crystal & symmetry & theory & energy above the convex hull [meV per atom] & cohesion energy [eV atom⁻¹] & ρ_calc [g cm⁻³] & formation enthalpy with spin-orbit coupling [eV atom⁻¹] \\
\hline
tetragonal Ba2Sr2Bi2Se & I4/mmm & r2SCAN+rVV10 & 89 & 3.72 & 5.38 & -1.403 \\